First-principles data

Calculations on Cl2 O1 (I4_1/amd) (at 0.5 GPa) with HSE06+D3 (remark: doubtful) yield an orientationally averaged effective hole mass (harmonic average) of 3.623 m0.

Calculations on Cs2NaYbCl6 (Fm-3m) (+1.2% biaxial strain in the (001) plane) with GGA-PBEsol (remark: doubtful) yield an orientationally averaged effective hole mass (harmonic average) of 1.754 m0.

Calculations on N (Immm) (at 3 GPa) with r²SCAN (remark: doubtful) yield an orientationally averaged effective hole mass (harmonic average) of 3.586 m0.

Calculations on SrCu2O2 (I41/amd) with GGA-PBEsol yield an orientationally averaged effective hole mass (harmonic average) of 0.658 m0.